crystal  symmetry  case  theory  remark  result  experimental value
tetragonal YScV₂O₈  I4̄  -0.75% (001) biaxial strain  PBEsol  -  volume per atom 11 Å^3/atom  -
scheelite-type ZrGeO₄  -  +0.8% (100) biaxial strain  LDA  -  energy relative to the unstrained structure 1.413 meV per atom; mean in-plane stress σ∥ (positive = tensile) 3.052 GPa  -
rhombohedral Na₄BeAs₂  R3̄m  -  PBEsol  -  lowest zone-center optical phonon frequency (negative if imaginary) 40.60 cm^-1  -
trigonal B₃As₂Sb  P3m1  -0.75% (101̄0) biaxial strain  evGW0@r2SCAN  -  calculated E_gap 1.2 eV  -
tetragonal Cd₂SePo  I4̄2d  -  PBEsol  -  G_Hill 12.70 GPa; aggregate Young's modulus Y (VRH) 34.70 GPa; elastic modulus C11 53.67 GPa; elastic modulus C12 37.91 GPa; elastic modulus C13 38.10 GPa; elastic modulus C33 52.79 GPa  -
B2PN  Amm2  -  GW (G₀W₀@HSE06)  -  calculated E_gap 1.4 eV  -
spinel MgV2O4  Fd-3m  +1.6% uniaxial strain along [001], other dimensions held  HSE06  not the ground state  net magnetic moment μ 0.6 μ_B/atom  -
trigonal Ti₄W₅  P3̄m1  -  PBEsol  -  electronic density of states near the Fermi level (within about 0.2 eV) 1.326 states/eV per atom  -
tetragonal PtAl₄Ga  P4/mmm  -  PBEsol  -  volume per atom 18 Å^3/atom  -
tetragonal HgSe  P4₂/mnm  -  r2SCAN  -  volumetric mass density 7.420 g/cc; ⟨dNN⟩ 2.638 Å; cell parameter a 7.551 Å; unit cell dimension c 4.389 Å; average nearest-neighbor distance at the 4-coordinate Se site 2.689 Å  HgSe (F-43m): density = 8.25 g/cm³ (300 K)
rhombohedral In₇P₃As₃Sb  R3m  -  PBEsol  -  volume per atom 28 Å^3/atom  -
cubic Ba₂IrPdO₆  Fm3̄m  -  PBEsol+U  not the ground state  electronic density of states near the Fermi level (within about 0.2 eV) 1.292 states/eV per atom  -
rhombohedral Ag₂SnCdCl₆  R3  -  PBEsol  -  lowest zone-center optical phonon frequency (negative if imaginary) 39.97 cm^-1; ⟨ε∞⟩ 4.734; directionally averaged long-wavelength refractive index 2.176  -
Mg2NiN2  Fmmm  -  PBEsol  doubtful: it relaxed to a cell whose proportions differ from the given one's by over 8%  polycrystalline longitudinal elastic wave velocity vl 7.361 km/s; polycrystalline shear wave velocity 4.196 km/s; Debye temperature from elastic constants 621.5 K  -
orthorhombic CoIrGe₂  Pmn2₁  [010] axis strained uniaxially by -2%  LDA  -  electronic density of states near the Fermi level (within about 0.2 eV) 0.740 states/eV per atom  -
tetragonal TaFeIr₂  I4̄m2  -  PBEsol  not the ground state; without LO-TO splitting  highest phonon wavenumber at q = 0 (without LO–TO splitting) 199 cm^-1  -
rhombohedral CsKScInCl₆  R3  -  PBEsol  doubtful  CBM effective mass 1.36 m_e  -
trigonal LiHfSe₂  P3̄m1  -  HSE06  -  volume per atom 20 Å^3/atom  -
orthorhombic HfNbW₂C₄  Cmmm  keeping the HfNbTi₂C₄ lattice  r2SCAN+SOC  -  electronic density of states near the Fermi level (within about 0.2 eV) 0.337 states/eV per atom  -
MoRhCu  Imm2  -  PET-OMat-S (machine-learned potential)  -  heat of formation -0.1 eV/atom  -
Cs2PbBr4  C2/m  -1% biaxial strain in the (010) plane  r2SCAN  -  calculated E_gap 3.2 eV  -
triclinic As₄S₃O  P1  +3% (001) biaxial strain  rVV10  -  calculated E_gap 0.0 eV  -
TaRu5Si4  P4/mmm  at 8 GPa  PBEsol  without LO-TO splitting  highest phonon wavenumber at q = 0 (without LO–TO splitting) 478 cm^-1  -
AcAgOSe  P4/nmm  -  HSE06  -  calculated smallest direct gap 1.936 eV  -